DFT results

Q: What does DFT-LDA give for a Sn atom occupying a Ta lattice site in monoclinic LaTaO4 [P21/c, no. 14] (on 1 of 4 sublattice sites) (remark: doubtful: it includes the strain energy of another functional's geometry)?
A: The substitution energy is 6.70 eV.

Task: estimate the r2SCAN meta-GGA result for a Si atom occupying an Al lattice site (site 1 of 2) in HgAl2S4 [I-4, no. 82] (on 1 of 10 sublattice sites).
Answer: substitution energy 2.67 eV

Q: What does r2SCAN+D3(BJ) give for a Sb atom occupying a S lattice site (site 2 of 4) in RbVP2S7 [C2, no. 5] (on 1 of 28 sublattice sites) (remark: doubtful: it includes the strain energy of another functional's geometry)?
A: The substitution energy is 2.46 eV.

Task: estimate the r2SCAN meta-GGA result for Tc substituting for Re in LiBa2ReN4 [P21/m] (1 in 4) (remark: doubtful: two programs disagree under PBEsol).
Answer: substitution energy 0.87 eV

Task: estimate the HSE06 hybrid DFT result for a Zn atom occupying a B lattice site in SrYBS4 [P21/m, no. 11] (on 1 of 4 sublattice sites).
Answer: substitution energy 1.02 eV

Q: What does DFT-LDA give for a Ge atom occupying an Al lattice site in MgAl2O4 spinel (on 1 of 16 sublattice sites) (remark: doubtful: it includes the strain energy of another functional's geometry)?
A: The substitution energy is 6.07 eV.

Q: What does MACE-MPA-0 (machine-learned potential) give for a Ba atom occupying a La lattice site in LaCuO3 [Ama2, no. 40] (on 1 of 6 sublattice sites)?
A: The substitution energy is 3.99 eV.

Task: estimate the r2SCAN+D4 result for an Al atom occupying a Hg lattice site in HgZn3O4 [Pmn21, no. 31] (on 1 of 4 sublattice sites) (remark: doubtful: it includes the strain energy of another functional's geometry).
Answer: substitution energy -6.25 eV

Q: What does r2SCAN+rVV10 give for a Hf atom occupying an In lattice site (site 2 of 3) in In3Al5P6As2 [Pm, no. 6] (on 1 of 6 sublattice sites) (remark: doubtful: it includes the strain energy of another functional's geometry)?
A: The substitution energy is 0.45 eV.

Task: estimate the SevenNet-0 (machine-learned potential) result for a Fe atom occupying a vanadium lattice site (site 3 of 3) in Ta4V3Rh [P4/mmm, no. 123] (on 1 of 12 sublattice sites).
Answer: substitution energy -0.29 eV

Task: estimate the r2SCAN+rVV10 result for a Zr atom occupying a Cu lattice site in Cu2Al3 [P-3m1, no. 164] (on 1 of 18 sublattice sites).
Answer: substitution energy 1.99 eV

Task: estimate the HSE06 hybrid DFT result for a Na substitutional (site 2 of 3) in open-framework Si (Si24) [Cmcm, no. 63] (on 1 of 36 sublattice sites) (remark: doubtful: it includes the strain energy of another functional's geometry).
Answer: substitution energy 3.19 eV

Q: What does PET-MAD-S 1.6 (machine-learned potential) give for Cu substituting for Pt in Hf6PtSn [Pm-3] (1 in 4)?
A: The substitution energy is 2.48 eV.

Q: What does DFT-LDA give for a Br atom occupying a Se lattice site (6-fold site) in CsCuZrSe3 [Cmcm, no. 63] (on 1 of 18 sublattice sites) (remark: doubtful: it includes the strain energy of another functional's geometry)?
A: The substitution energy is -0.34 eV.

Q: What does DFT (PBEsol) give for a Li atom occupying a Mg lattice site (next to 12 Mg) in Mg7Sb [Fm-3m, no. 225] (on 1 of 28 sublattice sites)?
A: The substitution energy is 0.06 eV.

Task: estimate the MACE-MPA-0 (machine-learned potential) result for Zr substituting for Ta (4-fold site) in Ta10Ge5Si [F222] (1 in 20).
Answer: substitution energy -0.01 eV